α-cristobalite SiO2(101) at a hydroxyl coverage of 4.9 nm⁻² (one OH per silanol Si), reaction Zn-O-H* + InMe3 → Zn-O-InMe2* + CH4 (next cycle's ligand exchange; following O-H* + ZnMe2 → O-ZnMe* + CH4 and then O-ZnMe* + H2O → O-Zn(OH)* + CH4; the grafted Zn is bonded to one O and one OH of the surface), 1.63 nm² surface cell
functional: r2SCAN+rVV10
remark: this method missed its lab check on barriers; a lower path may exist
barrier height ΔE‡ referenced to the adsorbed reactant state: 0.91 eV
ETS relative to the separated reactants: -0.20 eV

otherwise H-covered Si(001)-2×1, reaction Ga(CH3)2* + H* → GaCH3* + CH4(g) (elimination from an adsorbed fragment; the group's CH3 leaves with the other site's H) at the two atoms of one dimer (Ge-Ga(CH3)2 and Ge-H), 2.36 nm² cell
functional: rev-vdW-DF2//r2SCAN+rVV10
remark: not checked against measurements
barrier height ΔE‡: 1.63 eV
reverse activation energy relative to the adsorbed products: 1.26 eV

Ge(100)-(2×1), with one Br on each dimer atom, etch step (*Ge)2(*GeBr)GeBr + NH3(g) → (*Ge)2(*GeBr)Ge(NH2) + HBr(g) (NH3 replacing Br), 1.28 nm² cell
functional: r2SCAN+rVV10
remark: this method missed its lab check on barriers; a higher saddle may lie on the way; no saddle was found
ΔE‡ relative to the adsorbed reactants: 0.98 eV
overall activation barrier including desorption (largest uphill energy difference from any state to a later one): 0.98 eV

β-Si3N4(0001) with a mixed termination of 6.0 NH2 nm⁻² and 6.0 NH nm⁻², etch step (*N)SiF3 + CHF3(g) → *N(CHF2) + SiF4(g) (CHF3 breaking the last Si-N back bond; once the site has reacted with 2 HF), 1.50 nm² supercell
functional: HSE06-D3(BJ)//r2SCAN+rVV10 with a ωB97M-V cluster correction
remark: r2SCAN+rVV10 missed its lab check on barriers
ΔE‡ relative to the adsorbed reactants: 3.65 eV
barrier height relative to the separated reactants: 3.33 eV
reverse activation energy relative to the adsorbed products: 4.01 eV
overall activation barrier including desorption (largest uphill energy difference from any state to a later one): 3.65 eV

H-covered Si(110) with one adatom bound to each topmost Si, etch step (*Si)(*SiH)2Si(NH2) + HF(g) → (*Si)(*SiH)SiF(NH2) + *SiH2 (HF breaking the Si-Si chain bond), 1.25 nm² supercell
functional: RPBE//r2SCAN+rVV10
remark: r2SCAN+rVV10 missed its lab check on barriers
ΔE‡ relative to the adsorbed reactants: 2.15 eV
barrier height relative to the separated reactants: 1.81 eV
reverse barrier: 1.29 eV

HfO2(-111) (monoclinic, fluorinated surface, 18.3 F/nm²), ligand transfer F* + SiFCl3 → Cl* + SiF2Cl2, which hands Cl to a top Hf atom (originally bonded to 5 F and 3 O), surface unit cell of 1.31 nm²
functional: ωB97M-V//r2SCAN+rVV10
remark: r2SCAN+rVV10 missed its lab check on barriers; the barrier may be largely the molecule's release from another site; the starting site has a lower form; the surface is metastable, as it has a lower form
intrinsic barrier from the adsorbed state: 1.13 eV
TS energy relative to separated reactants: 0.50 eV
reverse activation energy from the adsorbed products: 0.72 eV